Formula & Theory & Result \\
\hline
CuAu(101) on YPO4(100) (zircon structure) & r2SCAN+rVV10 & metal–substrate distance 2.07 Å \\
yttrium oxyfluoride (0001) (rhombohedral oxyfluoride type) with a nickel monoaluminide (110) overlayer & r2SCAN+rVV10 & metal–substrate distance 2.07 Å \\
molybdenum disilicide (001) (molybdenum disilicide type) with a rhodium(111) overlayer & r2SCAN+rVV10 & metal–substrate distance 1.85 Å \\
Al(111) on O-ended PtCoO2(0001) (delafossite structure) & r2SCAN+rVV10 & metal–substrate distance 1.83 Å \\
potassium chloride (110) (rock salt type) with a cobalt(0001) overlayer & r2SCAN+rVV10 & metal–substrate distance 2.62 Å \\
zinc oxide (10−10) (wurtzite type) with a thallium(0001) overlayer & r2SCAN+rVV10 & metal–substrate distance 2.41 Å \\
Cu(111) on SrMoO4(001) (scheelite structure) & r2SCAN+rVV10 & metal–substrate distance 2.15 Å \\
Pt3Sn(111) on AlF3(11−20) (rhombohedral trifluoride structure) & r2SCAN+rVV10 & metal–substrate distance 2.69 Å \\
titanium dioxide (001) (anatase structure) with an iridium(111) overlayer & r2SCAN+rVV10 & metal–substrate distance 2.10 Å \\
monolayer GaTe on IrTe2 & r2SCAN+rVV10 & interlayer spacing at the contact 3.495 Å; contact work function 5.105 eV; vacuum level change (sheet-covered minus bare surface) -0.523 eV \\
cadmium fluoride (110) (fluorite type) with a bismuth(0001) overlayer & r2SCAN+rVV10 & metal–substrate distance 2.47 Å \\
magnesium fluoride (110) (rutile type) with a bismuth(0001) overlayer & r2SCAN+rVV10 & metal–substrate distance 2.49 Å \\
tellurium dioxide (101) (paratellurite type) with a gold(111) overlayer & r2SCAN+rVV10 & metal–substrate distance 2.56 Å \\
yttrium orthoaluminate (100) (orthorhombic perovskite type) with a CuZn(110) overlayer & r2SCAN+rVV10 & metal–substrate distance 2.16 Å \\
B-ended magnesium diboride (10−14) (aluminium diboride type) with a tungsten(110) overlayer & r2SCAN+rVV10 & metal–substrate distance 1.34 Å \\
carbon(111) (diamond structure) with a lanthanum(001) overlayer & r2SCAN+rVV10 & metal–substrate distance 2.16 Å \\